DFT results

At the rev-vdW-DF2 level, MoSTe (R3m) (+2% biaxial strain in the (0001) plane, other dimensions held) shows a ΔE vs. the undeformed cell of 10.36 meV atom⁻¹ and an average of the two in-plane principal stresses (tension taken as positive) of 3.871 GPa.
According to LDA, AuTlBr4 (gold thallium bromide) (C2/m) (-1.5% isotropic strain within the (010) plane) has a ΔE vs. the undeformed cell of 1.573 meV atom⁻¹ and an average of the two in-plane principal stresses (tension taken as positive) of -0.538 GPa.
At the vdW-DF-cx level, rhombohedral LAO (R-3c) (-1.5% isotropic strain within the (0001) plane) shows a ΔE vs. the undeformed cell of 7.143 meV atom⁻¹ and an average of the two in-plane principal stresses (tension taken as positive) of -6.941 GPa.
At the spline MEAM (force field) level, alpha-titanium (P6_3/mmc) (+2% axial strain along [0001] at fixed cross-section) shows a ΔE vs. the undeformed cell of 3.831 meV atom⁻¹ and a uniaxial stress (tension positive) of 3.424 GPa.
At the r²SCAN+SOC level, In5GaP5As (P3m1) (+2% (11-20) biaxial strain, out-of-plane dimension fixed) shows a ΔE vs. the undeformed cell of 9.917 meV atom⁻¹ and an average of the two in-plane principal stresses (tension taken as positive) of 3.021 GPa.
According to r²SCAN, PdPbF6 (palladium lead fluoride) (R-3) (+2% isotropic strain within the (0001) plane) has a ΔE vs. the undeformed cell of 0.815 meV atom⁻¹ and an average of the two in-plane principal stresses (tension taken as positive) of 0.393 GPa.
According to r²SCAN, MgZnO2 (R-3m) (+0.8% uniaxial strain along [0001]) has a ΔE vs. the undeformed cell of 0.561 meV atom⁻¹ and a uniaxial stress (tension positive) of 2.431 GPa.
According to SG4, Cd2Zn2S3Te (R3m) (-3% isotropic strain within the (0001) plane) has a ΔE vs. the undeformed cell of 14.40 meV atom⁻¹ and an average of the two in-plane principal stresses (tension taken as positive) of -3.188 GPa.